Computed values

At the r2SCAN meta-GGA level, neutral interstitial magnesium in MgCu6Si2 [P4/mmm, #123] (36-atom simulation cell) shows a max. displacement of host atoms of 2.207 angstrom.